DFT results

[r2SCAN+rVV10] isolated slab with 2 metal-atom layers built from bulk ferroelectric Pca21 HfO₂ in the (111) orientation, polar axis c, in-plane lattice relaxed, with areas as cut, bare, faces named by its polarization as cut (remark: this method missed its lab check; the film left that phase as it relaxed, and what it became depends on the search): change from the bulk in the spacing between cation layers 1 and 2 (counted from the polarization's positive face) = 11.2 %
[r2SCAN+rVV10] free-standing (112) slab of tetragonal (P42/nmc) ZrO₂ with 8 cation layers, indexed on a 3.6 × 3.6 × 5.2 Å cell, with 3 HCl taken up on each face per 37 Å² cell (remark: not checked against measurements; it may have no barrier to the lower form; only metastable): change from the bulk in the spacing between cation layers 1 and 2 (counted from the surface, mean of both faces) = 0.7 %, change from the bulk in the spacing between cation layers 2 and 3 (counted from the surface, mean of both faces) = 3.2 %, change from the bulk in the spacing between cation layers 3 and 4 (counted from the surface, mean of both faces) = -0.7 %, change from the bulk in the spacing between cation layers 4 and 5 (counted from the surface, mean of both faces) = 2.1 %